- CdHgZn2S2Se2 [#156], (2,2) superlattice: SCAN (remark: doubtful: it includes the strain energy of another functional's geometry) enthalpy of formation -0.63 eV atom⁻¹
- GST-124, two-dimensional crystal: DFT (PBE) (remark: doubtful: it includes the strain energy of another functional's geometry) enthalpy of formation -0.10 eV atom⁻¹
- Ta3AsP2 [#44]: DFT (PBE) enthalpy of formation -0.80 eV atom⁻¹
- SnGeS3Se [#156], (2,2) superlattice: PET-MAD-S 1.6+D3(BJ) (machine-learned potential) enthalpy of formation -0.41 eV atom⁻¹
- Ga4PAs2Sb [#38]: PET-OMAD-S+D3(BJ) (machine-learned potential) enthalpy of formation -0.21 eV atom⁻¹
- NbW2CrAsP [#6], (2,2) superlattice: rev-vdW-DF2 (remark: doubtful: it includes the strain energy of another functional's geometry) enthalpy of formation -0.15 eV atom⁻¹
- MoSeTe, two-dimensional crystal: DFT (r2SCAN) (remark: doubtful: it includes the strain energy of another functional's geometry) enthalpy of formation -0.47 eV atom⁻¹
- SnCdSeS [P3m1], 3 + 3 superlattice: DFT (PBEsol) enthalpy of formation -0.47 eV atom⁻¹
- Ta2ZrNbSi3Ge [Pm], 1 + 1 superlattice: DFT (r2SCAN) (remark: doubtful: it includes the strain energy of another functional's geometry) enthalpy of formation -0.32 eV atom⁻¹
- MnCdPI [#156]: r2SCAN+rVV10 (remark: doubtful: it includes the strain energy of another functional's geometry) enthalpy of formation -0.32 eV atom⁻¹
- HfTiBC [Pc], 2 + 2 superlattice: DFT (PBEsol) enthalpy of formation -0.64 eV atom⁻¹
- HfZrCN [#156], (1,1) superlattice: DFT (PBE) enthalpy of formation -1.22 eV atom⁻¹
- KNaLi2Cl2I2 [R3m], 1 + 1 superlattice: PET-MAD-S 1.6+D3(BJ) (machine-learned potential) enthalpy of formation -1.89 eV atom⁻¹
- Mn3Cu3Sn2 [P-6m2], 1 + 1 superlattice: DFT (PBE) enthalpy of formation 0.11 eV atom⁻¹
- Pb2Sn2S2TeSe [#25], (2,2) superlattice: MACE-MPA-0 (machine-learned potential) enthalpy of formation -0.43 eV atom⁻¹
- YGe2 [P6/mmm]: DFT (PBEsol) enthalpy of formation -0.57 eV atom⁻¹